Simulation summary

Task: estimate the r2SCAN+rVV10 result for the etch step (*O)Si(OH)3 + HF(g) → *OH + SiF(OH)3(g) (HF breaking the last Si-O back bond; once the site has reacted with 2 H2O) on amorphous SiO2 with a surface OH concentration of 4.1 × 10¹⁴ cm⁻² (Si site with initial Si-O bond lengths of 1.61, 1.61, 1.63 and 1.65 Å, cleavage of the 1.63 Å bond, 1.45 nm² surface cell) (remark: one patch of a glass that a learned potential made; one site of one small amorphous model; the surface is metastable, as it has a lower form).
Answer: bond length d_O–H in the product for the bond formed in the reaction 0.98 Å